DFT results

CoNi12Au3 (space group P4/mmm), on the lattice of CoNi12Cu3 by r2SCAN meta-GGA => magnetic moment 0.6 μB/atom
FeMnS₂ (space group No. 115), (001)-plane biaxial strain: -1% by HSEsol (remark: not the ground state; doubtful) => magnetic moment 0.2 μB/atom
SmFe2C2 (space group I4/mmm), +3% biaxial strain in the (100) plane, other dimensions held by r2SCAN meta-GGA => magnetic moment 1.0 μB/atom
Fe₂Ta (space group No. 227) by HSE06 hybrid DFT => magnetic moment 1.7 μB/atom
Br₆Cs₂KV (space group No. 225), antiferromagnetic order between adjacent (001) planes by PBEsol+SOC => magnetic moment 0.0 μB/atom
GaO₃V (space group No. 161) by r2SCAN meta-GGA => magnetic moment 0.4 μB/atom
Fe₄PdSc₅ (space group No. 123) by r2SCAN meta-GGA => magnetic moment 0.6 μB/atom
B₇BrMn₃O₁₃ (space group No. 219), up-up-down spin configuration by r2SCAN meta-GGA => magnetic moment 0.2 μB/atom
RbMnSb (space group P4/nmm) by r2SCAN meta-GGA (remark: not the ground state) => magnetic moment 1.7 μB/atom
PtSe₃TeV (space group No. 8) by r2SCAN+D3(BJ) => magnetic moment 0.2 μB/atom
CoNb (space group No. 166) by MS-PBEl => magnetic moment 0.7 μB/atom
LiS₂Sm (space group No. 166) by HSE06 hybrid DFT => magnetic moment 1.2 μB/atom
Ba₂MnO₈P₂ (space group No. 12) by GAM => magnetic moment 0.4 μB/atom
ferberite (iron(II) tungstate) by r2SCAN+SOC => magnetic moment 0.7 μB/atom
O₉V₄ (space group No. 62), +0.5% uniaxial deformation along [010] by DFT-LDA => magnetic moment 0.1 μB/atom
cubic GaMn₃ (space group No. 225) by HISS => magnetic moment 1.0 μB/atom [expt.: GaMn3 (cubic D0_3, Fm-3m): saturation moment per atom = 0.133 μB (film, 300 K, on V-buffered MgO, possible atomic disorder)]